First-principles data

Cd0.3125Mg0.6875S/In0.0625Al0.4375Ga0.5As on Ge(110) / HSE06+SOC (remark: this method failed a lab check: barrier for electrons) / electron barrier from the first layer into the second 0.325 eV